First-principles data

Task: estimate the DFT (PBE) result for HfZrCoP in P21/m.
Answer: mean Co-site bond distance (CN = 2) 2.313 Å